Computed values

| Compound | Symmetry | Method | Calculated band gap [eV] | experiment |
|---|---|---|---|---|
| SiC | P3m1 | HSEsol | 1.4 | SiC (6H, P63mc): band gap = 3.0 eV (298 K) |